Computed values

Within HSE06, on the structure from r2SCAN, orthorhombic strontium protactinium fluoride Sr$_{2}$PaF$_{11}$ [Ibam, no. 72] is found to have an electronic contribution to the relative permittivity at the HSE06 level of 2.09.